Computed values

Formula; Symmetry; Theory; Remark; Magnetic moment [μB/atom]
Si2BSb; I-42d; r²SCAN; -; 0.00
Mg4ZnO5; I4/m; r2SCAN+rVV10; -; 0.00
half-Heusler DyPtBi; -; revTPSS; 4f moments left out; 0.00
PbCd2I6; R-3; r2SCAN+rVV10; -; 0.00
YTiSbO6; P312; r2SCAN+rVV10; -; 0.00
Ag2CuSbSe4; I-4; r2SCAN+rVV10; -; 0.00
La23Mg4Ir7; P63mc; r²SCAN; the magnetic order is undecided; 0.02
Hg8Cd3RuTe12; P1; r2SCANh; -; 0.06
Cu2CdSnTe3S; Cm; HSE06+D3; -; 0.00
BiInSe; Pnma; r2SCAN+rVV10; -; 0.00
LaSi3N5; P212121; r2SCAN+rVV10; -; 0.00
Sr3Ca4Co4Ge(PO4)8; P1; r2SCAN+U; -; 0.00
SrZnF4; I41/a; HSE; -; 0.00
Ta3NbSe2; P4mm; vdW-DF-cx; -; 0.00
half-Heusler CePtBi; -; r²SCAN; -; 0.00
Gd7CoSc8O16; R-3m; r²SCAN; the magnetic order is undecided; 0.31